{"compound": "α-cristobalite SiO2(101) with 4.9 single silanols per nm²", "system": "surface O atom (bonded to Si, and to Si of the adsorbate; level with the adsorbate-free surface's top heavy atom) beside the adsorbed product of the step O-SiMe2(NMe2)* + H2O2 → O-SiMe2(OOH)* + HNMe2 (earlier: SiMe2(NMe2)2 binds at O-H and loses NMe2 as HNMe2), coverage 0.61 per nm²", "method": "r2SCAN ΔSCF on r2SCAN+rVV10 geometries", "remark": "its lab check passed, but had no case like this; the product may have lower forms", "O 1s core-level binding energy (CLBE, from the surface's pre-adsorption vacuum level, aligned to one measured peak) [eV]": 537.72, "XPS chemical shift of O 1s from the substrate component [eV]": -0.25, "O 1s XPS shift due to initial-state effects, measured from the substrate's own peak [eV]": -0.26, "screening component of the substrate-referenced oxygen 1s binding-energy shift [eV]": 0.01}